We ran transition-state theory on r2SCAN+rVV10 on the reaction [CH3O3S]* + MoCl5 → Cl* + [CH3O3S]MoCl4* at a full inhibitor layer of methanesulfonic acid (bound by MeSO3H → CH3SO3* + ½ H2; 5.9 per nm²) on bare molybdenum(110) (10 Pa gas pressure, 1.54 nm² cell) (remark: not checked against measurements; each molecule is taken to wait as the bound ion; from a constrained structure, not a true saddle; includes a rearrangement of the surface; the top may be a constrained point on the way into the layer; with estimated vibrations) and found that its log10 of the reverse rate constant in s⁻¹ (400 °C) is 11.6.
When Co on Hf's site in HfZrO4 (space group Pc) (net spin 2 μB at charge +1 and 3 μB at charge 0, in a metastable form at charge 0) is calculated with HSE06 (remark: the same atoms are lower as another defect; the carrier changes its orbital on the way; a real capture probably passes through an excited state; the host also self-traps holes; from an extrapolated curve; such barriers missed their lab check, and real ones can be far lower), the classical capture barrier from the configuration-coordinate curves (hole capture at charge 0) is 0.05 eV.
When a Cl atom (bonded to Ti, and to Ru of the surface; one of 2 alike) of intact adsorbed TiCl4 on bare Ru(0001) (coverage 0.99 per nm²) is calculated with r2SCAN+rVV10, the bond length Cl-Ti is 2.40 Å, the bond length Cl-Ru (to the surface) is 2.51 Å and the height above the adsorbate-free surface's top heavy atom is 2.5 Å.
We ran HSE06 on r2SCAN geometries on an O atom (bonded to 3 Ga; 2.92 Å from the defect) at interstitial H (charge -1; as a hydroxyl; nearest metals Ga at 2.5 Å, Zn at 2.5 Å, Ga at 2.6 Å, In at 3.0 Å and Zn at 3.4 Å) in In-Ga-Zn oxide (amorphous, 1:3:2 metal atomic ratio) (remark: such values missed their lab check; a learned potential made the glass; metals trap two of the electrons, and in HSE06 such forms are almost never as stable as charge +1) and found that its quadrupole coupling C_Q of ¹⁷O is 5.55 MHz.
When the gas-phase reaction La(OiPr)3 → La(OiPr)2 + OiPr is calculated with a collision-limit estimate on PBE0-D3(BJ) (remark: not checked against measurements), the log10 of an upper bound on the high-pressure rate constant in s⁻¹ (200 °C) is -28.8, the log10 of an upper bound on the high-pressure rate constant in s⁻¹ (300 °C) is -20.3 and the log10 of an upper bound on the high-pressure rate constant in s⁻¹ (400 °C) is -14.4.
We ran HSE06 on HSE06+D3(BJ) geometries on an Al atom (bonded to 4 O at 1.69 to 1.78 Å; 6.1 Å into the amorphous Al2O3 from the interface) in a stack of amorphous Al2O3 on monolayer WSe2 (remark: one small model of the interface) and found that its intrinsic-atomic-orbital (IAO) charge of Al (ground state) is 1.37 e.
When N on O's site next to a vacancy of O in Si2N2O (space group Cmc21) (charge +2, spin 1/2, about Cs symmetry) is calculated with HSE06, the net spin on all the N atoms is 0.98 electrons, the net spin on all the O atoms is 0.01 electrons and the net spin on all the Si atoms is 0.01 electrons.
We ran rev-vdW-DF2//r2SCAN+rVV10 on the reaction InCl3* + NH3(g) → InCl3(NH3)* at a top In atom (originally bonded to 5 O) on (111)-oriented bixbyite In$_{2}$O$_{3}$ with a clean surface (1.78 nm^2 surface supercell) (remark: not checked against measurements; a state may be metastable; the last uptake includes an O atom's return to its site) and found that its reaction energy of the ligand's uptake is -1.16 eV.
We ran ωB97M(2)//PBE0-D3(BJ) on the gas-phase reaction Nb(NtBu)(NEt2)3 + SiH4 → Nb(NtBu)H(NEt2)2 + SiH3(NEt2) (remark: not checked against measurements) and found that its reaction enthalpy at 298 K is 49.7 kJ/mol.
We ran rev-vdW-DF2//r2SCAN+rVV10 on atomic N adsorbed on bare GaN(10-10) (coverage 1.01 per nm², reacted: N2 (with N from the surface, unbound)) (remark: not checked against measurements; other products may be lower) and found that its reactive adsorption energy from the gas (negative if exothermic) is -4.05 eV.
When hydrogen-occupied oxygen vacancy (one H) in a-In-Ga-Zn-O, metal atomic ratio In:Ga:Zn = 4:2:3 (mean over 3 sites with 1 In + 1 Ga + 1 Zn around the site, Fermi level at the conduction band minimum, against ½O2 and ½H2) is calculated with HSE06 (remark: a learned potential made the glass; not checked against measurements; some of its traps are shallow in r2SCAN, and may ionise in a larger cell), the formation energy (charge -1) is 4.60 eV.
When the recoil ejection of SiF from the surface of pristine Si(100) in the p(2×2) buckled-dimer reconstruction after an uptake of 3.4 HF nm⁻² (outward momentum normal to the surface imparted to the entire SiF moiety, attached via 3 Si–Si bonds with its Si lying 1.51 Å beneath the topmost atom, 1.18 nm² simulation cell, 0 K) is calculated with PBEsol on r2SCAN geometries (remark: the same calculation in r2SCAN missed its lab check on differences between elements' cohesive energies), the frozen-atom removal energy (to take neutral SiF far away with every atom frozen) is 6.39 eV.
When the reaction [C4H9S]* + TaCl5 → Cl* + [C4H9S]TaCl4 at a full inhibitor layer of butanethiol (bound by BuSH → C4H9S* + ½ H2; 6.1 per nm²) on bare copper(111) (10 Pa gas pressure, 1.48 nm² cell) is calculated with transition-state theory on rev-vdW-DF2//r2SCAN+rVV10 (remark: not checked against measurements; from a constrained structure, not a true saddle; the top may be a constrained point on the way into the layer; with estimated vibrations), the Arrhenius activation energy of the reaction from the adsorbed state (400 °C) is 4.71 eV, the log10 of the rate constant of the reaction from the adsorbed state in s⁻¹ (400 °C) is -22.5 and the log10 of the reaction probability per collision (400 °C) is -36.7.
We ran rev-vdW-DF2 on r2SCAN+rVV10 geometries on Y adatom on free-standing monovacancy graphene (one C atom missing) (remark: not checked against measurements) and found that its barrier to pass through the sheet from where it lands is 5.32 eV.
We ran HSE06-D3(BJ)//r2SCAN+rVV10 on bis(ethylcyclopentadienyl)ruthenium adsorbed on a full inhibitor layer of benzotriazole (bound by benzotriazole + OH* → C6H4N3* + H2O; 2.1 per nm²), less one molecule per cell, on amorphous SiO$_{2}$ with 4.1 OH per 100 Å² of surface (simulation cell cross-section 1.45 nm²) (remark: not checked against measurements; a better pose may have been missed; one patch of a glass that a learned potential made; the reference layer relaxed to a lower form; the slab has a lower form) and found that its molecular adsorption energy (negative if bound) is -0.94 eV.
We ran transition-state theory on rev-vdW-DF2//r2SCAN+rVV10 on the reaction Mo(CO)6 → Mo(CO)5* + CO* at a full inhibitor layer of ethanol (bound by EtOH → C2H5O* + ½ H2; 6.7 per nm²), less one molecule per cell, on bare tungsten(110) (10 Pa gas pressure, 1.48 nm² cell) (remark: not checked against measurements; from a constrained structure, not a true saddle; other bonds change too; the inhibitors move aside, over an unknown barrier; the reference layer relaxed to a lower form; the top may be a constrained point on the way into the layer; with estimated vibrations) and found that its log10 of the reverse rate constant in s⁻¹ (250 °C) is -18.1.
We ran ωB97M-V//ωB97X-D3(BJ) on the gas-phase dissociation Li(O2CH)⁺ (rearranged) → Li⁺ + O2CH (remark: not checked against measurements) and found that its dissociation energy at 0 K is 1.44 eV.
When the fourth intermediate in the aqueous cleavage of the Si-N bond of Si(NH2)2F-NHSiH3 (a cluster model of silicon nitride) by HF with HCl (3 further explicit waters, etchant at 1 mol/L, its parts already together, associative path; at this point: adduct) is calculated with ωB97M-V/SMD//B3LYP-D4, the Si-N Wiberg bond order (bond to the leaving group) is 0.48, the intrinsic atomic orbital charge on the central Si is 1.86 e, the intrinsic atomic orbital charge on the leaving N is -0.95 e and the Si-O Wiberg bond order (new bond) is 0.60.
We ran HSE06 on r2SCAN+rVV10 geometries on the (Mg_Al + Hf_Al) pair at the 180° (21$\bar{3}$0) DW in wz-AlN (an IDB* broken by a kink at every 2.5 cells, which steps forward by shifting these kinks along, carrying one defect of charge 0 on every 82 Å² of wall, placed at (0.333, 0.667, 0) and (-0.333, 0.333, -0.5) in the cell of the non-polar parent) (remark: not checked against measurements) and found that its binding energy to the wall (positive if they attract) is 0.050 eV and its size of its energy difference between the two domains is 0.080 eV.
When YMgCu4 (space group F-43m) ((110) top surface, current along [1-10], single crystal with fully diffuse surfaces) is calculated with r2SCAN + a Boltzmann size-effect model (remark: not checked against measurements; its bulk resistivity comes from a calculation that missed its lab check), the thin-film resistivity at 295 K (5 nm thick) is 30.6 μΩ cm, the thin-film resistivity at 295 K (10 nm thick) is 21.6 μΩ cm and the thin-film resistivity at 295 K (20 nm thick) is 17.1 μΩ cm.
When the Mg + Rb system (two neutral atoms in free space) (spin treatment: unrestricted, state: lowest found) is calculated with scalar-relativistic MP2 (remark: unlike r2SCAN's), the net number of unpaired spins (0.7 Å apart) is 1.
When a random distribution of Cl on the N sublattice of TiN (space group Fm$\bar{3}$m) (5.8 defects per 100 lattice sites, i.e. 12% of the N sublattice) is calculated with PBEsol, the shortest distance from Cl to the nearest Cl is 2.70 Å, the shortest distance from Cl to the nearest N is 2.79 Å, the shortest distance from Cl to the nearest Ti is 2.23 Å, the shortest distance from N to the nearest N is 2.85 Å, the shortest distance from N to the nearest Ti is 1.88 Å and the shortest distance from Ti to the nearest Ti is 2.52 Å.
We ran ωB97M-V/SMD//B3LYP-D4 with 12 explicit outer waters and a learned potential's vibrations on the aqueous conversion of [MoO2(C2H2O4)(C2O4)(OH)]⁻ (octahedral, singlet, ligand bound by 3 carboxyl O, protonated at carboxyl O ×2) to [MoO2(C2HO4)(C2O4)]⁻ (octahedral, singlet, ligand bound by 4 carboxyl O, protonated at carboxyl O) (balanced by liquid water; ligand, in any protonation state: oxalate) (remark: not checked against measurements; unsure by about 10 kJ/mol) and found that its standard Gibbs energy change at 25 °C is 16.0 kJ/mol.
We ran PBE0-D3(BJ)//ωB97X-D3(BJ) on the gas-phase dissociative electron attachment e⁻ + SnH(OMe)3 → Sn(OMe)3 + H⁻ (remark: not checked against measurements) and found that its thermochemical threshold energy at 0 K is 2.23 eV.
We ran CCSD(T)//ωB97X-D3(BJ) on the gas-phase dissociative electron attachment e⁻ + Hmmp → CH3OCHC(CH3)2OH + H⁻ (parent molecule: 1-methoxy-2-methyl-2-propanol) (remark: not checked against measurements) and found that its thermochemical threshold energy at 0 K is 3.38 eV.
When an O atom (bonded to 3 In and 1 Zn; to 3 In without the defect; 3.26 Å from the defect) at interstitial H (charge +1; as a hydroxyl; nearest metals In at 2.4 Å, In at 2.6 Å, Ga at 2.7 Å, In at 3.1 Å and In at 3.3 Å) in In-Ga-Zn oxide (amorphous, 2:2:1 metal atomic ratio) is calculated with r2SCAN (remark: not checked against measurements; a learned potential made the glass; includes a lasting rearrangement of the glass; without the cell's charged background, about 0.2 eV higher per unit of positive charge; with the core hole its sign may differ), the initial-state O 1s binding-energy shift (relative to its element's mean in the defect-free film) is 0.71 eV and the initial-state O 1s binding-energy shift (relative to the same atom without the defect) is 0.45 eV.
We ran ωB97M-V without VV10//ωB97X-D3(BJ) on gaseous GeMe3(OPh) (name: trimethyl(phenoxy)germane) (remark: not checked against measurements) and found that its mean static electronic polarizability is 20.8 Å³.
We ran a collision-limit estimate on CCSD(T)//PBE0-D3(BJ) on the gas-phase reaction TiCp(OMe)3 → Ti(OMe)3 + Cp (remark: not checked against measurements) and found that its log10 of an upper bound on the high-pressure rate constant in s⁻¹ (200 °C) is -11.6, its log10 of an upper bound on the high-pressure rate constant in s⁻¹ (300 °C) is -5.7 and its log10 of an upper bound on the high-pressure rate constant in s⁻¹ (400 °C) is -1.6.
We ran PBE0-D3(BJ)//ωB97X-D3(BJ) on gaseous Ti(OEt)4 (name: tetraethoxotitanium) (remark: not checked against measurements) and found that its vertical ionization energy is 8.97 eV, its adiabatic ionization energy is 8.40 eV, its adiabatic electron affinity is 0.36 eV and its anion vertical detachment energy is 1.17 eV.
When the gas-phase reaction SnMe2Cl2 → SnMe2Cl + Cl is calculated with ωB97M(2)//PBE0-D3(BJ), the bond dissociation enthalpy at 298 K is 397.6 kJ/mol.
We ran PBEsol on wurtzite Al$_{0.75}$Sc$_{0.25}$N with 2.08% Ca and 2.08% Hf on the cation sublattice (σ = 0, single SQS configuration, Al$_{34}$Sc$_{12}$HfCaN$_{48}$) and found that its static permittivity perpendicular to c (at fixed strain) is 9.82 and its static permittivity along c (at fixed strain) is 13.21.
We ran r2SCAN+rVV10 on zinc blende AlN doped with 4.17% In on the cation sites (σ = 0, single SQS configuration, Al$_{46}$In$_{2}$N$_{48}$) (remark: not checked against measurements) and found that its energy relative to the wurtzite phase is 43.6 meV per formula unit.